single Ni atom on unsupported pristine trigonal-prismatic (1H) monolayer MoS2 at 4% equibiaxial tensile strain
functional: rev-vdW-DF2 on r2SCAN+rVV10 geometries
remark: the same calculation in r2SCAN+rVV10 missed its lab check
maximum binding energy over all sites, relative to the free atom (positive = bound): 3.58 eV
energy at the top of the pass-through barrier, relative to the atom far from the sheet: -1.53 eV

clean Ru(0001), reaction Mo(cht)(CO)3 → C10H7MoO3* + H* (by C-H scission; Mo(cht)(CO)3 = tricarbonyl(cycloheptatriene)molybdenum), 1.01 nm² cell, gas at 10 Pa
functional: transition-state theory on rev-vdW-DF2//r2SCAN+rVV10
remark: this method missed its lab check on sticking probabilities; other bonds change too
log k_b (base 10, backward reaction, s⁻¹) at 250 °C: 5.9

InGaZnO4 with an amorphous structure, O atom (neighbours Ga at 1.96 Å (which has 5 O), Zn at 1.96 Å (4 O), Ga at 2.02 Å (5 O), Zn at 2.09 Å (5 O)), defect-free, quenched sample 6, 1 eV broadening, energy scale calibrated to ZnO's measured peak
functional: LAK with a full core hole on r2SCAN geometries
remark: not checked against measurements; a learned potential made the glass
X-ray absorption cross-section σ at O K-edge peak 1 of 2: 1.20 Mb
O K-edge absorption cross section at the 2nd of 2 peaks: 0.71 Mb

gas-phase reaction e + CF3CF2CH3 → CF3CF2CH2⁺ + H + 2e with rearrangement of the fragment ion, parent molecule: 1,1,1,2,2-pentafluoropropane
functional: ωB97M-V//ωB97X-D3(BJ)
thermochemical threshold at 0 K: 12.51 eV

bare a-HfO2, ligand transfer O* + SF4 → O-SF3* + F*, which hands F to a top Hf atom (originally bonded to 5 O), 1.19 nm² cell
functional: ωB97M-V//r2SCAN+rVV10
remark: not checked against measurements; one patch of a glass that a learned potential made
ΔE from the separated reactants to the product: -2.79 eV

beta-silicon nitride [P63/m], B-on-Si substitution, net spin 1 μB at charge 0 and 0 μB at charge -1
functional: HISS
remark: such values missed their lab check
0 K emission peak width (FWHM) for capture of a CBM electron by the 0 charge state: 0.72 eV

electron-impact ion-pair formation from gas-phase SiH3(NC4H8) yielding SiH3⁻ and rearranged NC4H8⁺, ligand: pyrrolidino
functional: r2SCAN-D4//ωB97X-D3(BJ)
remark: not checked against measurements
thermochemical threshold at 0 K: 7.52 eV

molybdenum phosphide (MoP) [P-6m2], H at a vacancy trap on the Mo sublattice, H next to 2 Mo
functional: r²SCAN
closest H-Mo contact: 1.87 Å
d(H–V_Mo) with the vacancy at the nearest ideal Mo site: 1.80 Å

fluorinated (-111) facet of m-ZrO2 carrying 18.0 F per square nanometre, reaction Zr* + 4 F* + 4 Ga(NMe2)3(g) → Zr vacancy + Zr(NMe2)4(g) + 4 GaF(NMe2)2(g) at a top Zr atom (originally bonded to already come out onto the surface, 6.4 Å from its site, and has 6 F), in a rebuilt form of the surface, 1.33 nm² cell
functional: r2SCAN+rVV10
remark: this method missed its lab check on which materials etch; the surface has many rebuilt forms, and lower ones may exist; the surface is metastable, as it has a lower form
overall energy of reaction per atom etched: 4.50 eV

amorphous In-Ga-Zn oxide (In:Ga:Zn = 1:3:6), In atom (bonded to 4 O; to 5 O without the defect; 3.66 Å from the defect) at interstitial H (charge -1; as H on metal; nearest metals Ga at 1.6 Å, Zn at 1.9 Å, Ga at 2.5 Å, Zn at 3.2 Å and Zn at 3.5 Å)
functional: LAK on r2SCAN geometries
remark: such values missed their lab check, which had only other elements; a learned potential made the glass; usually not the lowest form at this charge
nuclear quadrupole interaction constant C_Q(¹¹⁵In): 241 MHz

iridium (Ir) [Fm-3m], randomly distributed substitutional P on Ir sites, 5.8 per 100 lattice sites
functional: GGA-PBEsol
minimum P–P nearest-neighbor distance: 3.03 Å
minimum interatomic distance r_min for P-Ir pairs: 2.24 Å
minimum Ir–Ir nearest-neighbor distance: 2.54 Å

amorphous In-Ga oxide (In:Ga = 3:1), O atom (neighbours Ga at 1.80 Å (which has 4 O), In at 2.16 Å (6 O), In at 2.18 Å (5 O); 2.98 Å from the defect) at an O vacancy (charge +2; the missing O was bonded to 2 In and 1 Ga; nearest metals In at 2.5 Å, In at 2.6 Å, Ga at 2.9 Å, Ga at 3.1 Å and In at 3.5 Å), 1 eV broadening, energy scale calibrated to ZnO's measured peak
functional: LAK with a full core hole on r2SCAN geometries
remark: such values missed their lab check; a learned potential made the glass
O K-edge XANES onset energy at σ = 0.25 Mb: 531.36 eV
spectral centroid E_c of the oxygen K-edge absorption in the range 528 to 548 eV: 538.34 eV
O K-edge XAS peak position (1st of 4 peaks): 533.4 eV
O K-edge absorption peak energy (2nd of 4 peaks): 536.1 eV
E_peak (O K-edge absorption, peak 3 of 4): 538.3 eV
position of the 4th of 4 absorption peaks at the O K edge: 540.4 eV